First-principles data

Compound; Symmetry; System; Method; Remark; Result
PdPt3Si4; P-1; -; GGA-PBEsol; -; density of states N(E) averaged over approximately E_F ± 0.4 eV 0.245 states/eV per atom
NiPdFe3Mn3; Cmcm; pressurized to 4.5 GPa; MS-B86bl; -; "density of states N(E) averaged over approximately E_F ± 0.4 eV 0.743 states/eV per atom; spin polarization near the Fermi level 32.31 %; largest on-site spin moment 3.274 μ_B"
Ru7Si2O12; C2/c; -; LDA; -; density of states N(E) averaged over approximately E_F ± 0.4 eV 0.598 states/eV per atom
Co4Mn3Ge; Cmcm; -; r²SCAN; doubtful; "density of states N(E) averaged over approximately E_F ± 0.4 eV 0.585 states/eV per atom; spin polarization near the Fermi level 52.63 %"
Al3Sc2SiGe; P-1; -; GGA-PBEsol; -; density of states N(E) averaged over approximately E_F ± 0.4 eV 0.305 states/eV per atom
SnCdAs2; Ama2; -; r2SCAN+D3(BJ); -; density of states N(E) averaged over approximately E_F ± 0.4 eV 0.097 states/eV per atom
Mg6SiGe3; Immm; -; r²SCAN; -; "density of states N(E) averaged over approximately E_F ± 0.4 eV 0.275 states/eV per atom; energy relative to the Amm2 ordering -1.087 meV/atom"
Ge3Si4C5; P3m1; -; MS-B86bl; -; density of states N(E) averaged over approximately E_F ± 0.4 eV 0.165 states/eV per atom
Hf3WSc3N8; R-3m; -; GGA-PBEsol; -; density of states N(E) averaged over approximately E_F ± 0.4 eV 0.282 states/eV per atom
HgCuAgGeSe4; Ama2; -; HSE; -; density of states N(E) averaged over approximately E_F ± 0.4 eV 0.268 states/eV per atom
Pt3SnTe8; P-3m1; -; rev-vdW-DF2; -; density of states N(E) averaged over approximately E_F ± 0.4 eV 0.412 states/eV per atom
Al3Ga5N4As4; R3m; -; r²SCAN; -; density of states N(E) averaged over approximately E_F ± 0.4 eV 0.055 states/eV per atom
VAl3C2P2; P-3m1; keeping the Ti3VC2P2 lattice; HSE; -; density of states N(E) averaged over approximately E_F ± 0.4 eV 0.268 states/eV per atom
HfWNb2O8; Cmmm; -; r2SCAN+D3(BJ); -; density of states N(E) averaged over approximately E_F ± 0.4 eV 0.406 states/eV per atom
W3CrTa4N4; I4mm; +3% biaxial (001) strain at constant perpendicular cell length; HISS; -; "density of states N(E) averaged over approximately E_F ± 0.4 eV 0.240 states/eV per atom; E_strained − E_unstrained 55.51 meV/atom; ⟨σ_∥⟩ (tension positive) 23.24 GPa"
C18H8N4Se2; C2/m; pressurized to 1 GPa; rVV10; -; density of states N(E) averaged over approximately E_F ± 0.4 eV 0.186 states/eV per atom
TaNi3AlGa; Pmmm; -; GGA-PBEsol; -; density of states N(E) averaged over approximately E_F ± 0.4 eV 0.670 states/eV per atom
Al8Y3Ca; R3m; -3% biaxial (0001) strain at constant perpendicular cell length; AM05; -; density of states N(E) averaged over approximately E_F ± 0.4 eV 0.533 states/eV per atom
CoLaGe; P4/nmm; ferromagnetic (100) sheets with alternating magnetization; r²SCAN; -; "density of states N(E) averaged over approximately E_F ± 0.4 eV 0.726 states/eV per atom; largest on-site spin moment 1.457 μ_B"
AuAgNa2Te2; P-6m2; -; HSE; -; density of states N(E) averaged over approximately E_F ± 0.4 eV 0.030 states/eV per atom
VSn3S7Se; P3m1; -3% biaxial strain in the (0001) plane; rVV10; -; "density of states N(E) averaged over approximately E_F ± 0.4 eV 0.279 states/eV per atom; spin polarization near the Fermi level 69.10 %; largest on-site spin moment 1.093 μ_B; E_strained − E_unstrained 15.86 meV/atom; ⟨σ_∥⟩ (tension positive) -4.072 GPa"
Ag3AsO4; P-43n; biaxially strained by -1% in the (001) plane; GGA-PBEsol; -; "density of states N(E) averaged over approximately E_F ± 0.4 eV 0.317 states/eV per atom; E_strained − E_unstrained 0.846 meV/atom; ⟨σ_∥⟩ (tension positive) -0.845 GPa"
Al2SbAs; P-6m2; -; sX-LDA; -; density of states N(E) averaged over approximately E_F ± 0.4 eV 0.300 states/eV per atom
CrPt6Cu; I4/mmm; -; LDA; -; "density of states N(E) averaged over approximately E_F ± 0.4 eV 1.069 states/eV per atom; spin polarization near the Fermi level 19.67 %; largest on-site spin moment 2.233 μ_B"